First-principles data

Calculations on a neutral vacant tellurium site (site 9 of 9) in BiSb5Te9 (space group P3m1) (45-site supercell, all Δμ = 0 relative to the elemental phases) with SCAN (remark: doubtful: it includes the strain energy of another functional's geometry) yield a formation energy E_f of 1.7 eV.
With LAK, we obtain for a neutral interstitial hydrogen atom in SrRhO6At (space group P312) (27-site supercell, all Δμ = 0 relative to the elemental phases) (remark: doubtful: it includes the strain energy of another functional's geometry) a formation energy E_f of 2.5 eV.
With HSE06 hybrid DFT, we obtain for a neutral interstitial carbon atom in HfNi2Si3 (space group C2/m) (48-site supercell, all Δμ = 0 relative to the elemental phases) (remark: doubtful: it includes the strain energy of another functional's geometry) a formation energy E_f of 2.2 eV.
With AM05, we obtain for a neutral vacant tantalum site in Hf3TaN4 (space group Pmm2) (32-site supercell, all Δμ = 0 relative to the elemental phases) (remark: doubtful: it includes the strain energy of another functional's geometry) a formation energy E_f of 2.7 eV.
Calculations on a neutral vacant phosphorus site (site 2 of 2) in Ga3Al2P2As3 (space group Cm) (30-site supercell, all Δμ = 0 relative to the elemental phases) with MS-PBEl (remark: doubtful: it includes the strain energy of another functional's geometry) yield a formation energy E_f of 3.7 eV.
Calculations on a neutral palladium-on-calcium antisite in Ca2Pt3PdSi4 (space group C222) (30-site supercell, all Δμ = 0 relative to the elemental phases) with HSE06 hybrid DFT (remark: doubtful: it includes the strain energy of another functional's geometry) yield a formation energy E_f of 2.3 eV.
Calculations on a neutral vacant zinc site (site 3 of 3) in CdZn3STe3 (space group Pm) (32-site supercell, all Δμ = 0 relative to the elemental phases) with r2SCAN meta-GGA yield a formation energy E_f of 2.9 eV.
Calculations on a neutral calcium-on-palladium antisite (site 1 of 3) in Ca2Pd4Ga3Sb (space group P-4m2) (30-site supercell, all Δμ = 0 relative to the elemental phases) with r2SCAN meta-GGA yield a formation energy E_f of 2.0 eV.
With r2SCAN meta-GGA, we obtain for a neutral Te-on-Cr antisite in CsCrTe2 (space group R-3m) (28-atom cell, from the pure elements) a formation energy E_f of 2.3 eV.
With DFT (PBEsol), we obtain for a neutral S vacancy (3-fold site) in Pt4PdS8 (space group R-3m) (26-atom cell, from the pure elements) a formation energy E_f of 2.1 eV.
Calculations on a neutral vacant zinc site in Mn2ZnC (space group P6_3/mmc) (32-site supercell, all Δμ = 0 relative to the elemental phases) with HSE06 hybrid DFT (remark: doubtful: it includes the strain energy of another functional's geometry) yield a formation energy E_f of 1.4 eV.
Calculations on a neutral ruthenium-on-iron antisite in Mg2RuFeO6 (space group R3) (40-site supercell, all Δμ = 0 relative to the elemental phases) with DFT (PBEsol) (remark: doubtful) yield a formation energy E_f of 1.2 eV.
Calculations on a neutral vacant chlorine site in antarcticite (CaH12O6Cl2) (42-site supercell, all Δμ = 0 relative to the elemental phases) with BEEF-vdW yield a formation energy E_f of 4.4 eV.
Calculations on a neutral vacant indium site (site 2 of 2) in ordered MgIn0.8Ga0.2 (space group P4/mmm) (40-site supercell, all Δμ = 0 relative to the elemental phases) with r2SCAN meta-GGA (remark: doubtful) yield a formation energy E_f of 1.0 eV.
With r2SCAN meta-GGA, we obtain for a neutral interstitial oxygen atom in Sr3GeSe4 (space group Pmn2_1) (32-site supercell, all Δμ = 0 relative to the elemental phases) a formation energy E_f of -1.5 eV.
With r2SCAN meta-GGA, we obtain for a neutral H interstitial in CuAl4 (space group I4/mmm) (25-atom cell, Al-rich) a formation energy E_f of 0.8 eV.
With r2SCAN meta-GGA, we obtain for a neutral H interstitial in Ti5Ru6Al (space group Immm) (24-atom cell, from the pure elements) a formation energy E_f of 0.2 eV.
With HSE06 hybrid DFT, we obtain for a neutral vacant barium site (site 2 of 2) in Ba3Ti2PbO9 (space group Amm2) (30-site supercell, all Δμ = 0 relative to the elemental phases) (remark: doubtful: it includes the strain energy of another functional's geometry) a formation energy E_f of 10.4 eV.
With PET-MAD-S 1.6 (machine-learned potential), we obtain for a neutral interstitial carbon atom in Mo12PtSi3 (space group Pmmm) (32-site supercell, all Δμ = 0 relative to the elemental phases) a formation energy E_f of 3.1 eV.
Calculations on a neutral potassium-on-cesium antisite in CsKPdH2 (space group I4mm) (25-site supercell, all Δμ = 0 relative to the elemental phases) with MS-PBEl yield a formation energy E_f of -0.1 eV.
Calculations on a neutral O interstitial in MgHf4In5 (space group P4/mmm) (40-atom cell, from the pure elements) with SevenNet-0 (machine-learned potential) yield a formation energy E_f of -3.0 eV.
Calculations on a neutral interstitial boron atom in BaSi6 (space group Cmcm) (28-atom cell, Si-rich growth conditions) with HSE06 hybrid DFT (remark: doubtful: it includes the strain energy of another functional's geometry) yield a formation energy E_f of 1.8 eV.
With r2SCAN-L, we obtain for a neutral C vacancy (site 7 of 7) in Ta4Nb2TiC7 (space group Cm) (42-atom cell, from the pure elements) (remark: doubtful: it includes the strain energy of another functional's geometry) a formation energy E_f of 0.7 eV.
With HSE06 hybrid DFT, we obtain for a neutral nickel-on-antimony antisite (4-fold site) in Ca2MgNi4Sb3 (space group P-4m2) (30-site supercell, all Δμ = 0 relative to the elemental phases) (remark: doubtful: it includes the strain energy of another functional's geometry) a formation energy E_f of 3.1 eV.
With r2SCAN meta-GGA, we obtain for a neutral nickel-on-iron antisite (next to 4 B, 8 Co, 2 Fe and 1 Ni) in Fe3Co4NiB4 (space group Cmm2) (36-site supercell, all Δμ = 0 relative to the elemental phases) a formation energy E_f of 0.0 eV.
Calculations on a neutral vacant rhodium site in Li2CuRhO4 (space group P2/m) (32-site supercell, all Δμ = 0 relative to the elemental phases) with SevenNet-0 (machine-learned potential) yield a formation energy E_f of 2.5 eV.
With HSE06 hybrid DFT, we obtain for a neutral In vacancy in PdAu4In (space group C2/m) (36-atom cell, from the pure elements) (remark: doubtful: it includes the strain energy of another functional's geometry) a formation energy E_f of 1.5 eV.
With r2SCAN meta-GGA, we obtain for a neutral Zr vacancy in ZrTaC2 (space group C2/m) (32-atom cell, from the pure elements) (remark: doubtful: it includes the strain energy of another functional's geometry) a formation energy E_f of 6.0 eV.
With DFT (PBEsol), we obtain for a neutral vacant cobalt site (12-fold site) in Mg2LaCo9 (space group C2/m) (36-site supercell, all Δμ = 0 relative to the elemental phases) a formation energy E_f of 0.3 eV.
With HSE06 hybrid DFT, we obtain for a neutral vacant cobalt site in YMnCo4 (space group F-43m) (24-site supercell, all Δμ = 0 relative to the elemental phases) (remark: doubtful: it includes the strain energy of another functional's geometry) a formation energy E_f of 0.9 eV.
Calculations on a neutral vacant copper site in DyFe4Cu3O12 (space group Im-3) (40-site supercell, all Δμ = 0 relative to the elemental phases) with DFT (PBEsol) yield a formation energy E_f of 1.3 eV.
With r2SCAN meta-GGA, we obtain for a neutral Fe-on-Hf antisite (next to 12 Fe, 3 Ga and 1 Hf) in Hf3Fe8Ga (space group Cm) (36-atom cell, from the pure elements) (remark: doubtful) a formation energy E_f of 1.4 eV.